Simulation summary

Formula, Theory, Remark, Bond cleavage energy at 0 K [eV]
the gas-phase dissociation AsO2Br → AsO2 + Br, CCSD(T)//ωB97X-D3(BJ), not checked against measurements, 2.11